Computed values

Compound & System & Theory & Remark & Degree of diffuse electron scattering, 1 - p (0 when purely specular) & Excess resistivity × film thickness per surface, thick-film limit, mean over current directions [μΩ cm nm] & Thickness-normalized surface resistivity contribution, Δρ·t per surface, thick film, [001] current direction [μΩ cm nm] & Thickness-normalized surface resistivity contribution, Δρ·t per surface, thick film, [1$\bar{1}$0] current direction [μΩ cm nm] \\
\hline
CsCl-type RhAl(110) roughened by a compact island of about half a monolayer of its own atoms & simulation cell covering 100 Å² of surface & r²SCAN + Boltzmann transport & this method missed its lab check on pure metals; a wider cell would probably scatter more & 0.512 & 14.48 & 20.72 & 8.18 \\
bcc Mo(110) under a thin melt-quenched Ta layer & film areal density 28×10¹⁴ cm⁻², averaged over 2 structural models, A = 112 Å² & PBEsol + Boltzmann transport & the same calculation in r2SCAN missed its lab check; a learned potential made the layer; so thin a layer can crystallize, which makes the result depend on the cell; the samples are probably one ordered structure & 0.076 & 0.78 & 0.84 & 0.71 \\